1. antipolar orthorhombic (Pbca) HfO2 with In on 3.12% of the cation sites and Nb on 3.12% of the cation sites, stress-free, one quasi-random Hf30InNbO64 cell: DFT-PBEsol (remark: not checked against measurements) energy above the polar orthorhombic phase (Pca2_1) -16.7 meV per formula unit
2. germanium-substituted tetragonal ZrO2 (P42/nmc) with a cation doping level of 12.5% and sequential dopant filling of adjacent cation layers parallel to (100) of the ferroelectric phase, Zr28Ge4O64 supercell, zero stress: DFT-PBEsol (remark: the same calculation in r2SCAN+rVV10 missed its lab check) energy above the polar orthorhombic phase (Pca2_1) 8.5 meV per formula unit
3. tetragonal (P42/nmc) ZrO2 with Ta on 12.5% of the cation sites and N on 6.25% of the anion sites, stress-free, one quasi-random Zr28Ta4O60N4 cell: DFT-PBEsol (remark: the same calculation in r2SCAN+rVV10 missed its lab check) energy above the polar orthorhombic phase (Pca2_1) 38.8 meV per formula unit
4. m-Hf0.5Zr0.5O2 (space group P21/c) with substitutional Gd at 3.12% and Sc at 3.12% of cation sites plus charge-compensating vacancies at 1.56% of O sites, zero external stress, random alloy modelled by one Hf15Zr15GdScO63 SQS: HSE06 on r2SCAN+rVV10 geometries (remark: not checked against measurements) energy above the polar orthorhombic phase (Pca2_1) -59.7 meV per formula unit
5. Y/F co-substituted tetragonal Hf0.5Zr0.5O2 of space group P42/nmc, with Y on 6.25% of cation sites and F on 3.12% of anion sites, zero external stress, random alloy modelled by one Hf15Zr15Y2O62F2 SQS: HSE06 on r2SCAN+rVV10 geometries (remark: the same calculation in r2SCAN+rVV10 missed its lab check) energy above the polar orthorhombic phase (Pca2_1) 49.6 meV per formula unit
6. lutetium-doped o-Hf0.5Zr0.5O2 (Pbcn), dopant content 6.25% of cation sites, compensating oxygen-vacancy content 1.56% of oxygen sites, zero external stress, random alloy modelled by one Hf15Zr15Lu2O63 SQS: r2SCAN+rVV10 (remark: not checked against measurements) energy above the polar orthorhombic phase (Pca2_1) 116.8 meV per formula unit
7. P42/nmc-phase Hf0.5Zr0.5O2 with 6.25% La and 6.25% Sc cation substitution, compensated by vacancies on 3.12% of the O sites, zero external stress, random alloy modelled by one Hf14Zr14La2Sc2O62 SQS: HSE06 on r2SCAN+rVV10 geometries (remark: the same calculation in r2SCAN+rVV10 missed its lab check; the polar phase is strongly distorted) energy above the polar orthorhombic phase (Pca2_1) 1.7 meV per formula unit
8. tetragonal (P42/nmc) HfO2 with Y on 3.12% of the cation sites, Gd on 3.12% of the cation sites and compensating vacancies on 1.56% of the O sites, stress-free, one quasi-random Hf30YGdO63 cell: DFT (LDA) (remark: the same calculation in r2SCAN+rVV10 missed its lab check) energy above the polar orthorhombic phase (Pca2_1) 26.1 meV per formula unit